Simulation summary

Crystal & Symmetry & System & experiment & Theory & Result \\
\hline
SiO$_2$ & Fddd, No. 70 & - & SiO2 (α-quartz, P3121): band gap = 8.9 eV & r2SCAN & computed widest gap near the Fermi level 6.308 eV; computed gap between filled and empty levels 6.308 eV \\
wurtzite CdS & - & Zn$_\text{Cd}$, 1 in 18 & undoped CdS (wurtzite, P63mc): band gap = 2.42 eV (at Γ) & HSE06@PBE & computed widest gap near the Fermi level 2.274 eV; computed gap between filled and empty levels 2.274 eV \\
ordered ZnS$_{0.5}$Se$_{0.5}$ & P3m1, No. 156 & Zn$_\text{i}^{×}$, 36-atom cell & - & PBEsol+D3(BJ) & computed widest gap near the Fermi level 1.036 eV; computed gap between filled and empty levels 0.548 eV \\
ordered Ge$_{0.5}$Si$_{2.5}$N$_4$ & I-4, No. 82 & Al$_\text{Si}$ (site 2 of 2), 20% Al & - & HSE06 & computed widest gap near the Fermi level 4.085 eV; computed gap between filled and empty levels 0.000 eV; net spin moment of the cell 1 μB; largest spin moment on one atom 0.106 μB \\
In2O3 & Pbca & neutral O interstitial, 40-atom cell & undoped In2O3 (Ia-3): optical gap = 3.7 eV & HSE06@PBE & computed widest gap near the Fermi level 2.256 eV; computed gap between filled and empty levels 2.256 eV \\
trigonal LiNbO$_3$ & - & Ti$_\text{Nb}$, 1 in 8 & undoped LiNbO3 (R3c): band gap = 4.0 eV (approximate value) & HSE06 & computed widest gap near the Fermi level 4.216 eV; computed gap between filled and empty levels 0.000 eV; net spin moment of the cell 1 μB; largest spin moment on one atom 0.237 μB \\
YInV$_2$O$_8$ & I-4, No. 82 & v$_\text{V}^{×}$ (site 2 of 2), 24-atom cell & - & HSE03 & computed widest gap near the Fermi level 1.668 eV; computed gap between filled and empty levels 0.000 eV; net spin moment of the cell 5 μB; largest spin moment on one atom 1.028 μB \\
CuAu-ordered Ga$_{0.5}$Al$_{0.5}$As & - & Al$_\text{Ga}^{×}$, 32-atom cell & - & mBJ & computed widest gap near the Fermi level 1.724 eV; computed gap between filled and empty levels 1.724 eV \\